Computed values

According to r²SCAN+rVV10, rhombohedral GaScSeTe2 (space group No. 166) has a density ρ of 5.552 g/cm³, an avg. NN distance rNN of 2.766 Å, a lattice parameter a of 3.959 Å, a c-axis lattice parameter of 59.34 Å and a ⟨d⟩ from the Ga site to its 6 NNs of 2.794 Å. At the HSE06 hybrid DFT level, tetragonal Sc3RhNi2 (space group No. 123) shows a frequency of the lowest Γ-point optical mode (negative values denote imaginary frequencies) of 92.79 1/cm.